Simulation summary

r²SCAN+rVV10 predicts that the reaction GaH(g) + H* → GaH2* (insertion in a surface bond) at a surface Al atom on H-precovered AlN(0001) (three-quarters of the surface atoms H-terminated, A = 1.00 nm² per cell) has a zero-point vibrational energy (ZPVE) correction to the barrier height, measured from the adsorbed state of -0.05 eV, a ΔE_ZPE of the TS with respect to the separated reactants of 0.08 eV, a zero-point energy correction to the adsorption energy before reaction of 0.13 eV and a zero-point correction to ΔE_rxn, from the separated reactants to the product of 0.13 eV.
LAK on r²SCAN geometries gives an H atom (neighbours Ga at 1.57 Å (which has 4 O); nearest O at 2.60 and 2.63 Å) at an O vacancy holding one H (charge -1; as H on metal; the missing O was bonded to 3 Ga; nearest metals Ga at 1.7 Å, Ga at 1.9 Å, Ga at 2.2 Å, Ga at 2.7 Å and Ga at 3.2 Å) in a-Ga2O3 (remark: such values missed their lab check, which had only other elements; a learned potential made the glass; metals trap two of the electrons, and in HSE06 such forms are almost never as stable as charge +1) a ²H QCC (C_Q) of 0.080 MHz and an EFG tensor asymmetry of 0.12.
r²SCAN predicts that Si at a Σ = 11 (113)[1-10] symmetric tilt GB in body-centred cubic Mo (lowest-energy interstitial site, one solute atom per 0.99 nm²) (remark: this method missed its lab check) has a ΔE_seg (bulk Mo substitutional reference, negative = exothermic segregation) of -0.28 eV.
transition-state theory with Eckart tunneling on r²SCAN-D4//ωB97X-D3(BJ) predicts that the gas-phase reaction Ru(C2H5)Cp(CO)2 + Si(OH)(NH2)3 → Ru(OSi(NH2)3)(C2H5)(CO)2 + CpH (second reactant: a molecular model of a silanol on nitride; surface modeled: silicon nitride) (remark: not checked against measurements; another of the model's groups binds in the highest saddle, which may lie too low; part of the path wasn't followed, so the barrier may be higher) has a log10 rate constant (cm3 molecule-1 s-1, 100 °C, high-P limit) of -24.8, a log10 rate constant (cm3 molecule-1 s-1, 200 °C, high-P limit) of -23.2, a log10 rate constant (cm3 molecule-1 s-1, 300 °C, high-P limit) of -22.2 and a log10 rate constant (cm3 molecule-1 s-1, 400 °C, high-P limit) of -21.4.
rev-vdW-DF2 gives an ordered monolayer of the thiol C11H24S (R-SH → RS* + H*, R = undecyl, H* on a surface anion) on bare Cu2O(111) (3.23 molecules per nm², 1 per cell) (remark: this kind of calculation missed its lab check; such tilts were far too large; a non-stoichiometric surface may be more stable; includes a rearrangement of the surface) a tail-group tilt (from surface normal) of 51 °.
HISS predicts that substitutional N at the O site in a-InGaZnO with In:Ga:Zn = 4:2:3 (in place of an O atom that was bonded to two Ga (1.89, 1.92 Å) and two In (2.29, 2.30 Å)) (remark: a learned potential made the glass; not checked against measurements, and a related check on crystals missed; one site in one model) has an energy of reaction of ½N2 with the oxygen vacancy of charge 0 to give a filled site of charge -1 (Fermi level at the bottom of the conduction band, negative if energetically favourable) of -1.24 eV and an energy of reaction of ½N2 with the oxygen vacancy of charge +2 to give a filled site of charge -1 (Fermi level at the bottom of the conduction band, negative if energetically favourable) of -0.65 eV.
HSE06 on r²SCAN geometries predicts that an O atom (bonded to 1 In, 2 Ga and 1 Zn; 2.70 Å from the defect) at interstitial H (charge -1; as H on metal; nearest metals Ga at 1.6 Å, In at 2.5 Å, In at 2.8 Å, In at 3.1 Å and Ga at 3.2 Å) in amorphous InGaZnO4 (remark: such values missed their lab check; a learned potential made the glass; usually not the lowest form at this charge; the sign means little, as η is near 1) has a C_Q (e²qQ/h) of ¹⁷O of -1.95 MHz.
r²SCAN+rVV10 gives polar o-HfO2 with 6.25% of the cations replaced by La and 1.56% of the O sites left vacant as compensation ((001) film, +3% biaxial strain, one Hf30La2O63 SQS) an effective coordination number around La of 6.5, an average bond length of La of 2.415 angstrom, an effective coordination number around Hf of 6.3, an average bond length of Hf of 2.135 angstrom, an effective coordination number around O of 3.1 and an average bond length of O of 2.142 angstrom.